- CuGaSiSe$_4$ (I$\bar{4}$, no. 82): DD-RSH-CAM calculated maximum gap around the Fermi energy 3.092 eV, calculated E$_{gap}$ (HOMO-LUMO) 3.092 eV
- Cu$_{14}$AlSn (Amm2, no. 38): r2SCAN a 8.349 Å, lattice parameter b 5.448 Å, cell length c 8.678 Å
- Zn$_3$Ga$_5$ (R$\bar{3}$m, no. 166), neutral zinc vacancy (VZn), Ga-rich limit, 32-atom supercell: HSE06 (remark: doubtful: it includes the strain energy of another functional's geometry) formation energy E$_f$ 0.40 eV
- SrPbCrReO$_6$ (F$\bar{4}$3m, no. 216): PBEsol (remark: doubtful) density 8.820 g cm⁻³, average nearest-neighbor distance ⟨d$_{NN}$⟩ 2.105 Å, a 7.795 Å, average distance from Sr to its 12 nearest neighbors 2.756 Å, average distance from Pb to its 12 nearest neighbors 2.756 Å
- Pb$_2$HgSnTeSe$_3$ (Pm, no. 6): PET-MAD-S 1.6 (machine-learned potential) (remark: doubtful: the cell and its end members may not have kept one structure) alloy formation enthalpy from the P2/m parent compounds Pb$_2$HgSnTe$_4$ and Pb$_2$HgSnSe$_4$ 1.426 meV atom⁻¹
- Ca$_2$MgV$_2$O$_8$ (R$\bar{3}$m, no. 166): PBEsol conduction-band effective mass 2.09 mₑ
- MgZn$_2$P$_2$, (11$\bar{2}$0)-cut slab, ~8 Å thick, indexed on the ordered crystal's axes, outermost Zn replaced by Be: HISS+SOC calculated band gap 2.22 eV
- TaTi$_2$O$_6$ (P4$_2$/mnm, no. 136): r2SCAN N(E) within ~0.4 eV of E$_F$ 0.281 states/eV per atom, spin polarisation in the vicinity of the Fermi level 72.99 %, highest spin magnetic moment among all atomic sites 0.372 Bohr magnetons
- Mg3Ag3Zn2 (Immm), (100) surface, 8.3 Å film: HSE06 (remark: doubtful) N(E) within ~0.2 eV of E$_F$ 0.190 states/eV per atom
- NbRh$_5$Si (P4/mmm, no. 123): r2SCAN+D3(BJ)+SOC N(E) within ~0.4 eV of E$_F$ 0.666 states/eV per atom
- Ta$_8$Nb$_2$C$_5$ (P$\bar{1}$, no. 2), neutral tantalum vacancy (VTa) (site 2 of 4), 30-atom cell, μ$_i$ = μ$_i$(pure element): HSE06 (remark: doubtful: it includes the strain energy of another functional's geometry) formation energy E$_f$ 5.95 eV
- Sb$_4$S$_3$Se$_3$ (Pmc2$_1$, no. 26), freestanding sheet, 2-layer: LDA direction-averaged hole mass m$_h$ (harmonic mean) 0.764 mₑ